First-principles data

Compound	Symmetry	System	Functional	Remark	Result
4H-SiC (P63mc) doped with 7.6×10²⁰ cm⁻³ Al (1.56% of the C sublattice)	-	periodic supercell, dopant charge state q = 0, h site next to 4 Si, undoped r2SCAN cell parameters, site point group 3m, SOC not included	HSE06 on r2SCAN geometries	not checked against measurements; another form is close in energy, and other methods may prefer it	theoretical mean energy of the majority-spin impurity band in the gap (above the valence band edge) 0.99 eV; theoretical bottom of the majority-spin impurity band in the gap (above the valence band edge) 0.73 eV; theoretical top of the majority-spin impurity band in the gap (above the valence band edge) 1.22 eV; filling of the majority-spin impurity band in the gap 100 %; share on Al of the majority-spin impurity band in the gap 20 %; share on Al's neighbors of the majority-spin impurity band in the gap 30 %
amorphous sp²-bonded BN	-	one H2 molecule, at one cell's bottleneck, in a ring of 7 B and 7 N atoms, centred 2 Å from the nearest atom of the undisturbed glass, closest contact H to N 1.93 Å	r2SCAN+rVV10	not checked against measurements; the glass is a bond-switching model; for the intact gas, which may also react with the glass	barrier to permeation (highest point of the easiest path through the glass, relative to the free gas) 1.51 eV; barrier to diffusion (highest point of the easiest path through the glass, relative to the lowest site) 1.70 eV; zero-point correction to the barrier to permeation 0.18 eV
B on the Si site at the Σ11 (113)[1-10] symmetric tilt grain boundary of fluorite-structured CoSi2	-	boundary loaded with 1.07 solute atoms per nm²	r2SCAN	not checked against measurements	segregation energy from the same sort of site in bulk CoSi2 (negative if bound) (most stable site) -1.25 eV
zinc-blende GaAs	F-43m	Cr dopant on a Ga site (Cr_Ga)	r2SCAN	-	Bader charge of the Cr atom (defect charge +1) 1.03 e; Bader charge of the Cr atom (defect charge 0) 1.00 e; Bader charge of the Cr atom (defect charge -1) 0.91 e
adsorbed BC on Al/Ni-terminated NiAl(110)	-	-	rev-vdW-DF2	-	shortest bond from adsorbate B to surface Ni 1.99 Å; shortest bond from adsorbate B to surface Al 2.19 Å; shortest bond from adsorbate C to surface Ni 1.94 Å; shortest bond from adsorbate C to surface Al 2.01 Å; B-C bond length within the adsorbate 1.46 Å
monoclinic (P21/c) ZrO2 with Ca on 3.12% of the cation sites and Mo on 3.12% of the cation sites	-	stress-free, one quasi-random Zr30CaMoO64 cell	r2SCAN+rVV10	-	mean Bader charge of Ca 1.57 e; mean Bader charge of Zr 2.68 e; mean Bader charge of Mo 2.85 e; mean Bader charge of O -1.33 e
alpha-quartz SiO2	-	Sn-B pair (Sn_Si–B_Si), charge 0, spin 1/2, about C1 symmetry, nucleus: O with 1 B at 1.49 Å and 1 Si at 1.65 Å, 2.1 Å from the atom with the most spin	PBEsol on HSE06 geometries	-	isotropic ¹⁷O hyperfine coupling a -21.3 MHz; axial ¹⁷O hyperfine coupling b (A∥ = a + 2b) -64.2 MHz; quadrupole coupling eQVzz/h of ¹⁷O 7.63 MHz; net spin on the atom (in its Voronoi cell) 0.400 electrons
(100) surface of brookite (Pbca) TiO2	-	long axis a, with water at a chemical potential of -1.0 eV from a free molecule's energy at 0 K, lowest termination found	r2SCAN+rVV10	this method missed its lab check	surface energy 1.10 J/m²
the reaction RuCp2(g) + 6 O3(g) → Ru(s) + 8 CO2(g) + 2 CO(g) + 5 H2(g)	-	-	optB88-vdW//rev-vdW-DF2	this method missed its lab check, putting depositions too far uphill	electronic reaction energy -42.85 eV; reaction free energy with each gas at 1 bar (200 °C) -48.62 eV; reaction free energy with each gas at 1 bar (300 °C) -49.69 eV; reaction free energy with each gas at 1 bar (400 °C) -50.75 eV
reaction MoO2F2(g) + CH3OH(g) → Mo(s) + CO2(g) + H2O(g) + 2 HF(g)	-	-	RPBE//rev-vdW-DF2	this method missed its lab check, putting depositions too far uphill	electronic reaction energy 1.45 eV; reaction free energy with each gas at 1 bar (200 °C) 0.24 eV; reaction free energy with each gas at 1 bar (300 °C) 0.00 eV; reaction free energy with each gas at 1 bar (400 °C) -0.24 eV
amorphous HfO2 film surface with an areal OH density of 6.7/nm²	-	butanoic acid adsorbed, slab cell with a surface area of 1.19 nm²	transition-state theory on ωB97M-V//r2SCAN+rVV10	not checked against measurements; one patch of a glass that a learned potential made	Arrhenius activation energy of molecular desorption (250 °C) 1.54 eV; log10 of the rate constant of molecular desorption in s⁻¹ (150 °C) 0.0; log10 of the rate constant of molecular desorption in s⁻¹ (250 °C) 3.6; log10 of the rate constant of molecular desorption in s⁻¹ (350 °C) 6.0; log10 of the rate constant of molecular desorption in s⁻¹ (450 °C) 7.6
gas-phase ion-pair formation e⁻ + GaMe2(iBu) → GaMe2⁻ + iBu⁺ (rearranged) + e⁻	-	-	B2GP-PLYP-D3(BJ)//ωB97X-D3(BJ)	not checked against measurements	thermochemical threshold energy at 0 K 8.61 eV
two-atom system of uncharged Cl and Cd in free space	-	state: lowest found, energy reference: free atoms	scalar-relativistic LDA	not checked against measurements	interaction energy (0.7 Å apart) 515.1 eV; interaction energy (0.8 Å apart) 305.3 eV; interaction energy (0.9 Å apart) 185.7 eV; interaction energy (1 Å apart) 116.9 eV; interaction energy (1.1 Å apart) 75.60 eV; interaction energy (1.2 Å apart) 49.41 eV
CH3CHCHCH2* dissociation to CH2CHCHCH2* + H* at the (211) surface of rhodium	-	-	rev-vdW-DF2	this method missed its lab check	activation barrier from the adsorbed reactant 0.23 eV
C	Fd-3m	in compression along [111], other stresses relaxed	r2SCAN	-	distance between the C-C neighbours that the load stretches most (at 28.5% compressive strain) 1.583 Å; distance between the C-C neighbours that the load stretches most (at 29% compressive strain) 1.593 Å; distance between the C-C neighbours that the load stretches most (at 30% compressive strain) 1.630 Å
polar o-HfO2 with 6.25% of the cations replaced by Ti	-	(111) film, +2% biaxial strain, one Hf30Ti2O64 SQS	r2SCAN+rVV10	not checked against measurements	lattice constant a 5.285 Å; lattice constant b 5.036 Å; lattice constant c 5.058 Å
free-standing (101) slab of polar orthorhombic (Pca21) Hf0.5Zr0.5O2 with 8 cation layers	-	spontaneous polarization along c, Hf and Zr on alternating atomic planes, 2:1 F-for-O exchange, 2 O replaced per 37 Å² of each surface	r2SCAN+rVV10	not checked against measurements; it may have no barrier to the lower form; only metastable	mean bond length in cation layer 1 (counted from the polarization's positive face) 2.080 Å; mean bond length in cation layer 2 (counted from the polarization's positive face) 2.140 Å; mean bond length in cation layer 3 (counted from the polarization's positive face) 2.129 Å; mean bond length in cation layer 4 (counted from the polarization's positive face) 2.122 Å; mean bond length in cation layer 5 (counted from the polarization's positive face) 2.127 Å; mean bond length in cation layer 6 (counted from the polarization's positive face) 2.117 Å
amorphous Ga-Zn-O with Ga:Zn = 1:1	-	O atom (bonded to 1 Ga and 3 Zn at 1.84 to 2.21 Å), defect-free, melt-quenched sample 1	HSE06 on r2SCAN geometries	such values missed their lab check; a learned potential made the glass	quadrupole coupling C_Q of ¹⁷O -2.26 MHz
initially unpassivated platinum (111) surface with bromine adsorbed to an areal density of 7.5 atoms/nm²	-	reaction Br(g) → Br(surface), A = 0.80 nm² per surface cell	RPBE//r2SCAN+rVV10	r2SCAN+rVV10 missed its lab check; a rebuilt layer, which a real surface needn't reach; r2SCAN+rVV10's magnetism here may be an artefact	mean reaction energy (from zero up to this coverage) -1.86 eV
amorphous-phase Ga2O3	-	O atom (bonded to 3 Ga; 3.25 Å from the defect) at interstitial H (charge -1; as a hydroxyl; nearest metals Ga at 2.4 Å, Ga at 2.4 Å, Ga at 2.5 Å, Ga at 2.8 Å and Ga at 3.2 Å)	r2SCAN	not checked against measurements; a learned potential made the glass; metals trap two of the electrons, and in HSE06 such forms are almost never as stable as charge +1; includes a lasting rearrangement of the glass; without the cell's charged background, about 0.2 eV higher per unit of positive charge; with the core hole its sign may differ	initial-state O 1s binding-energy shift (relative to its element's mean in the defect-free film) 0.30 eV; initial-state O 1s binding-energy shift (relative to the same atom without the defect) -0.01 eV
2H-MoS2	-	interstitial Au atom (Au_i)	r2SCAN+rVV10	-	distance from the Au atom to its nearest neighbour, S (charge +1) 2.19 Å
gas-phase reaction ZnMe(OH) → Zn(OH) + Me	-	-	a collision-limit estimate on ωB97M-V//PBE0-D3(BJ)	not checked against measurements	log10 of an upper bound on the high-pressure rate constant in s⁻¹ (200 °C) -17.9; log10 of an upper bound on the high-pressure rate constant in s⁻¹ (300 °C) -11.8; log10 of an upper bound on the high-pressure rate constant in s⁻¹ (400 °C) -7.4
H-passivated Si(100)-2×1 with each dimer atom bonded to one H	-	reaction Si-H* + B2H6 → Si-B2H5* + H2, 10 Pa gas pressure, 1.18 nm² cell	transition-state theory on r2SCAN+rVV10	this method missed its lab check on sticking probabilities; a lower path may exist; other bonds change too	Arrhenius activation energy of the reaction from the adsorbed state (250 °C) 1.34 eV; log10 of the prefactor of the reaction from the adsorbed state in s⁻¹ (250 °C) 12.5; log10 of the rate constant of the reaction from the adsorbed state in s⁻¹ (250 °C) -0.4; log10 of the reverse rate constant in s⁻¹ (250 °C) 12.1; log10 of the reaction probability per collision (250 °C) -14.1
dissociative electron attachment to gas-phase PHF yielding PH⁻ + F	-	-	r2SCAN-D4//ωB97X-D3(BJ)	not checked against measurements	thermochemical threshold energy at 0 K 3.70 eV
an isolated pair of neutral Be and Sn atoms	-	lowest electronic state found, head-on collision, by centre-of-mass energy	scalar-relativistic ωB97M-V	not checked against measurements	distance of closest approach (at 1000 eV) 0.3686 Å; distance of closest approach (at 3000 eV) 0.230 Å
amorphous indium gallium zinc oxide with an atomic ratio of In:Ga:Zn = 1:1:4	-	Zn atom (neighbours O at 2.00, 2.02 and 2.03 Å; H at 1.64 Å; nearest metal Zn at 3.08 Å; 1.64 Å from the defect) at interstitial H (charge -1; as H on metal; nearest metals Zn at 1.6 Å, Zn at 1.8 Å, In at 2.9 Å, Zn at 3.0 Å and In at 3.3 Å)	r2SCAN ΔSCF	not checked against measurements; a learned potential made the glass; usually not the lowest form at this charge; without the cell's charged background, about 0.2 eV higher per unit of positive charge	core-level Zn 2p binding-energy shift (relative to its element's mean in the defect-free film) 0.32 eV
I loss from SiBrI* to give SiBr* and I* on Si-terminated C49-TiSi2(021) (a axis shortest, b axis longest)	-	-	r2SCAN+rVV10//rev-vdW-DF2	not checked against measurements	reaction energy (each species adsorbed separately) -1.05 eV
the aqueous cleavage of the Si-N bond of Si(NHSiH3)3-NH2 (a cluster model of silicon nitride) by water (helped by H3PO4)	-	3 further explicit waters, etchant at 1 mol/L, associative path	ωB97M-V/SMD//B3LYP-D4	this method missed its lab check	electronic energy of the third intermediate relative to the separated reactants (adduct) -96.7 kJ/mol; electronic energy of the fourth transition state relative to the separated reactants (2 H transfers) -77.8 kJ/mol; electronic energy of the fourth intermediate relative to the separated reactants (adduct) -92.3 kJ/mol; electronic energy of the fifth transition state relative to the separated reactants (Si-O breaks) -58.7 kJ/mol; electronic energy of the fifth intermediate relative to the separated reactants (adduct) -99.9 kJ/mol; electronic energy of the sixth transition state relative to the separated reactants (Si-N breaks) -75.8 kJ/mol
underdense amorphous InGaZnO4 of density 5.53 g/cm³	-	Ga atom (bonded to 4 O; 3.10 Å from the defect) at an O vacancy holding one H (charge -1; as H on metal; the missing O was bonded to 1 In, 1 Ga and 1 Zn; nearest metals Ga at 1.8 Å, Zn at 1.9 Å, In at 2.6 Å, Ga at 2.8 Å and Ga at 3.4 Å)	r2SCAN	such values missed their lab check; a learned potential made the glass; metals trap two of the electrons, and in HSE06 such forms are almost never as stable as charge +1	quadrupole coupling C_Q of ⁷¹Ga 10.4 MHz; field-gradient asymmetry η 0.34
bare Cu(111) versus methylated amorphous SiO2 (a model of SiOCH), with 2.8 Si-CH3 and 1.4 OH per nm²	-	initial uptake of tricarbonyl(2,3-dimethylbutadiene)ruthenium after the inhibitor butanethiol (100 Pa; a full layer wherever it stays), precursor at 10 Pa	transition-state theory on r2SCAN+rVV10 (no better than guessing on published processes)	this method missed its lab check on sticking probabilities; first steps on ideal surfaces, not a film's selectivity; one patch of a glass that a learned potential made; the slab may have a lower form; this approach missed its lab check on selectivity; uptake on Cu(111) is rough; uptake on SiOCH may be too low	log10 of the uptake rate on Cu(111) over that on SiOCH (150 °C) -48.9
an isolated pair of neutral Pd and La atoms	-	lowest electronic state found, classical scattering by the repulsive part of the potential, by centre-of-mass energy	scalar-relativistic ωB97M-V	not checked against measurements	momentum-transfer cross section (at 100 eV) 5.08 Å²; momentum-transfer cross section (at 300 eV) 3.44 Å²; momentum-transfer cross section (at 1000 eV) 2.01 Å²; momentum-transfer cross section (at 3000 eV) 1.09 Å²
Si-terminated hexagonal MoSi2(10-11) with adsorbed MoOBr3	-	-	detailed balance with unit sticking on optB88-vdW//rev-vdW-DF2	the same calculation in rev-vdW-DF2 missed its lab check on binding energies; the surface itself rearranges; some starts fell apart, so it may be short-lived	log10 of the desorption rate constant in s⁻¹ (200 °C) -16.1; log10 of the desorption rate constant in s⁻¹ (300 °C) -10.0; log10 of the desorption rate constant in s⁻¹ (400 °C) -5.7